reaction WO2Cl2(g) + 3/8 (CH3)2NNH2(g) → W(s) + 3/4 CO2(g) + 3/8 N2(g) + 2 HCl(g) + 1/2 H2O(g); ωB97M-V with measured sublimation enthalpies (remark: this method missed its lab check); reaction enthalpy at 298 K: 0.28 eV
the reaction MoF6(g) + 2 SiCl4(g) + 7 H2(g) → MoSi2(s) + 8 HCl(g) + 6 HF(g); CCSD(T) with measured sublimation enthalpies and rev-vdW-DF2's formation energy of the solid; reaction enthalpy at 298 K: 3.23 eV